aqueous WO2(OH)-OWO2OH + F⁻ reaction (W–O cleavage, WO3 cluster model), 1 further explicit water, etchant at 1 M, pathway in which the metal is attacked first by the new group; ωB97M-V/SMD//B3LYP-D4 (remark: this method missed its lab check; rough, as its top isn't a saddle; the metal has fewer neighbors than in many solids, so may react far more easily than its film; the metal may hold too few waters; with so few waters the barrier may be far off; ωB97M-V's barriers on metals are below measured ones; forms with a further bridge, which can be much lower, were left out); gas-phase electronic component of the free-energy barrier at 25 °C: -7.6 kJ mol⁻¹; implicit-solvent correction to the activation free energy at 25 °C: 52.3 kJ mol⁻¹; ΔZPVE term in ΔG‡ (25 °C): -7.3 kJ mol⁻¹; thermal enthalpy part of the Gibbs energy barrier at 25 °C: -1.1 kJ mol⁻¹; −TΔ‡S (25 °C): 3.4 kJ mol⁻¹
rock-salt AlN co-doped with 12.5 at.% Li and 12.5 at.% V (cation basis), fully relaxed, single Al36Li6V6N48 SQS; HSE06 on r2SCAN+rVV10 geometries (remark: this method missed its lab check); theoretical band-gap energy (counting any defect levels): 1.37 eV
amorphous HfO2 on amorphous In3GaZn2O8, Ga atom (bonded to 4 O at 1.85 to 1.89 Å and 1 F at 2.17 Å; bonded to the added F; 3.6 Å into the amorphous In3GaZn2O8 from the interface) at an O vacancy with added F (charge +1; 2.8 Å into the amorphous In3GaZn2O8 from the interface) in a stack; HSE06 ΔSCF (remark: atoms' shifts narrowly missed their lab check; one small model of the interface); Ga 2p CLS vs. mean BE inside defect-free a-In3GaZn2O8: 0.76 eV
H-covered Ge(110) with one adatom bound to each topmost Ge, etch step (*Ge)(*GeH)GeBr2 + HBr(g) → (*Ge)GeBr3 + *GeH2 (HBr breaking the Ge-Ge chain bond; once the site has reacted with 1 HBr), cell area 1.36 nm²; HSE06-D3(BJ)//r2SCAN+rVV10 (remark: its k-points omit Γ, so the gap may be too wide); theoretical energy gap Eg of the thin slab with its surface states prior to the reaction: 1.83 eV; position of the slab's highest filled level prior to reaction, with the vacuum level set to zero: -5.57 eV; vacuum-referenced lowest unoccupied eigenvalue of the slab prior to the step: -3.74 eV
HfSiO4 [I41/amd], P_Si–H_i complex, charge -1, spin 1/2, about C1 symmetry, nucleus: P with 1 H at 1.40 Å and 4 O at 1.69 to 1.78 Å, part of the defect and with the most spin; DD-PBE0 on HSE06 geometries (remark: this charge is never the stable one; the isotropic part lacks core polarization); isotropic ³¹P hyperfine coupling constant: 2374 MHz; ³¹P dipolar HFC A_dip (A∥ = A_iso + 2A_dip): 139 MHz
V_Ga near the HfO2/GaN(0001) interface, depth 6.1 Å in GaN, interface 1 = Ga-polar (0001) GaN meeting HfO2, 4 N nearest neighbours; hybrid DFT (HSE06) (remark: one site in one model; the defect moves or rebonds away from this site; this method missed its lab check); isotropic 14N hyperfine splitting constant of the atom bearing the most spin density, in the +4 charge state: 33.8 MHz
pristine Cu(111), C atom (in C8H24N4Ta; bonded to 3 H and N; one of 8 alike) of the adsorbed product of the step Ta(NMe2)5 → Ta(NMe2)4* + NMe2*, coverage 1.14 × 10¹⁴ cm⁻²; PBEsol ΔSCF on r2SCAN+rVV10 geometries (remark: its lab check passed, but had no case like this; the product may have lower forms; the hole is probably overscreened in this small cell); C 1s binding energy (referenced to the Fermi level, calibrated to one measured line): 286.12 eV
single Al adatom at a B-type step on Al(111) with Mn in every other edge site; RPBE (remark: the same calculation in r2SCAN+rVV10 missed its lab check on metal adatoms; the added element's arrangement is assumed); ΔE_ads at the bottom of the step, from the free atom (negative for exothermic adsorption): -3.039 eV
titanium-doped tetragonal-phase ZrO2 (P42/nmc), doping level 12.5% of cation sites, epitaxially strained to the (001) plane of the polar phase at 0% biaxial strain, in its own lowest-energy orientation, single Zr28Ti4O64 SQS; HSE06 on r2SCAN+rVV10 geometries (remark: not checked against measurements); shift of the highest occupied level from its position in the polar Pca2_1 film, using anion alignment: -0.15 eV; conduction band minimum relative to that of the polar Pca21 film (aligned at the anions): 0.13 eV
ZB GaAs, Si_Ga–v_Ga complex, charge 0, spin 1, about C1 symmetry, nucleus: As with 1 Si at 2.36 Å and 2 Ga at 2.46 to 2.48 Å, 3.9 Å from the atom with the most spin; PBEsol on HSE06 geometries (remark: the ground state is unsure; the sign means little, as η is near 1); ⁷⁵As NQCC: 60.7 MHz
Si(100)-2×1 saturated with coadsorbed OH and H (one pair per dimer, all OH on one side of the row), reaction O-H* + O-SiH2(NEt2)* → (O)2SiH2* + HNEt2 (later ligand exchange; following O-H* + SiH2(NEt2)2 → O-SiH2(NEt2)* + HNEt2; the grafted Si is bonded to one O of the surface), cell area 1.18 nm²; rev-vdW-DF2//r2SCAN+rVV10 (remark: r2SCAN+rVV10 missed its lab check on barriers; may be largely strain); activation energy: 0.75 eV; Ea,rev (from adsorbed products): 0.86 eV
N vacancy near the interface of Si3N4 on the polar faces of GaN, a-Si3N4/GaN(000-1) N-face, interface 2, 3.7 Å into the a-Si3N4, site bonded to 3 Si; hybrid DFT (HSE06) (remark: one site in one model; includes a wider rearrangement of the stack; not converged with the cell's size; this method missed its lab check); effective correlation energy U_eff at charge state +2: 0.02 eV
glassy Hf2Si2O5N2, reaction Hf-O + H2 → Hf-H + H-O of one molecule with one Hf-O bond, for a single Hf–O bond of 2.17 Å chosen as representative, the attacked Hf having 6 O and 1 N nearest neighbours and the leaving O having 1 Si and 2 Hf, at 98° and 121° to the bond; r2SCAN on r2SCAN+rVV10 geometries (remark: not checked against measurements; a learned potential made the glass; the search is unsure in glasses with a metal); energy of the unreacted molecule adjacent to the bond vs. the isolated molecule and guest-free glass: 0.39 eV
(101)-oriented α-cristobalite SiO2 with a single-silanol surface concentration of 4.9 × 10¹⁴ cm⁻², V atom (in Cl2HOV; bonded to O and 2 Cl, and to O of the surface) of the adsorbed product of the step O-VCl3* + H2O → O-VCl2(OH)* + HCl (earlier: VCl4 binds at O-H and loses Cl as HCl), coverage 0.61 × 10¹⁴ cm⁻²; r2SCAN ΔSCF on r2SCAN+rVV10 geometries (remark: not checked against measurements; the product may have lower forms; about the mean of a spin-split line; less sure for a transition metal in a compound); initial-state part of the V 2p3/2 BE shift, referenced to V bonded to O and 3 Cl in gaseous VOCl3: -1.26 eV
AlCl3 on NiAl(110) (Al/Ni termination) precovered by 1-dimethylamino-2-propoxide at 2.4 per nm², 1.64 nm² cell, dmap: 1-dimethylamino-2-propoxide; rev-vdW-DF2 (remark: this method missed its lab check on clean surfaces; the layer has a lower arrangement that the search missed); adsorption energy E_ads (negative = bound): -2.10 eV
hydroxylated monoclinic HfO2(-111), with 2.3 terminal OH and 2.3 bridging OH per nm², reaction O-H* + O-HfBr3* → (O)2HfBr2* + HBr (later ligand exchange; following O-H* + HfBr4 → O-HfBr3* + HBr; the grafted Hf is bonded to two O and one OH of the surface), 1.31 nm² cell; HSE06-D3(BJ)//r2SCAN+rVV10 (remark: r2SCAN+rVV10 missed its lab check on barriers; a lower path may exist; other bonds change too; the path ends above the lowest product, and the step's own rise may be far lower; the saddle may be that of another motion); energetic span δE, max(Ej − Ei) with state j after state i, desorption included: 2.63 eV
trisilylamine adsorbed on bare bixbyite Y2O3(111), adsorbed without dissociation, 0.52/nm²; RPBE-D3//r2SCAN+rVV10 (remark: not checked against measurements; at best metastable, as a reacted form is lower in r2SCAN+rVV10); adsorption energy (negative if bound): -1.51 eV
wz-CdSe (P6_3mc) with Cl substituting on 6.25% of the Se sites, 1.1×10²¹ cm⁻³, periodically arranged neutral dopants, cell fixed to the undoped r2SCAN+rVV10 one; DFT (r2SCAN) (remark: the same calculation in HSE06 missed its lab check); SOC-induced change in the optical effective mass (undoped host, rigid-band approximation, same electron concentration): 0.0 %
activated complex for fluorine diffusion into the silicon-terminated (021) face of ZrSi2, axes c < a < b, 1.6 F atoms/nm², between its most stable site on the surface and that up to 2.58 Å deep; rev-vdW-DF2; frequency ν of the softer of the two F vibrations perpendicular to the diffusion path, host held fixed: 305 cm^-1; frequency ν of the stiffer of the two F vibrations perpendicular to the diffusion path, host held fixed: 327 cm^-1
a-In–Ga–Zn–O with cation ratio In:Ga:Zn = 2:1:2, In atom (bonded to 5 O; 2.86 Å from the defect) at interstitial H (charge -1; as a hydroxyl; nearest metals Zn at 2.4 Å, In at 2.5 Å, Zn at 2.7 Å, In at 2.9 Å and In at 3.0 Å); HSE06 on r2SCAN geometries (remark: such values missed their lab check, which had only other elements; a learned potential made the glass; it may ionize in a larger cell; metals trap two of the electrons, and in HSE06 such forms are almost never as stable as charge +1); ¹¹⁵In nuclear quadrupole coupling constant (C_Q): 138 MHz
decomposition of surface-bound CCCHCO to surface-bound CCHCC and oxygen adatom on Ir(100); harmonic transition-state theory on RPBE//rev-vdW-DF2; log₁₀ of the forward rate constant kf (s⁻¹) at 200 °C: -3.1; log₁₀ of the forward rate constant kf (s⁻¹) at 300 °C: -0.5; log₁₀ of the forward rate constant kf (s⁻¹) at 400 °C: 1.4; log10 of the reverse rate coefficient in s⁻¹ per surface site at 300 °C, for unit coverages of the reacting species: 4.2
β-Si3N4 [P63/m], Si on N's site next to interstitial H, on the N site with 3 Si neighbours at a mean 1.74 Å, net spin 1 μB at charge +1 and 0 μB at charge 0; HISS (remark: one charge is never the lowest (negative U); such values missed their lab check); vertical luminescence energy for conduction-band electron capture, initial defect charge +1: 3.30 eV; vertical photoionization energy for electron emission from charge state 0: 6.18 eV; vertical optical emission energy, defect to valence band, charge 0 before capture: 0.44 eV; vertical photoionisation energy for hole release from charge state +1: 3.32 eV
AlSb (F-43m) at 6.25% Se occupancy of the Sb site (1.1×10²¹ Se atoms per cm³), regular array of uncharged dopant atoms, r2SCAN+rVV10-optimized cell of the undoped host, spin-orbit effects omitted; HSE06 on r2SCAN geometries (remark: not checked against measurements); theoretical undoped band-gap energy Eg0: 1.738 eV
amorphous oxide of Ga and Zn in the atomic ratio 1:5, Zn atom (bonded to 4 O; 3.98 Å from the defect) at an O vacancy (charge 0; the missing O was bonded to 4 Zn; nearest metals Zn at 1.5 Å, Zn at 1.5 Å, Zn at 1.9 Å, Zn at 2.4 Å and Zn at 3.4 Å); HSE06 on r2SCAN geometries (remark: such values missed their lab check; a learned potential made the glass); electric quadrupole interaction constant C_Q(⁶⁷Zn): -18.5 MHz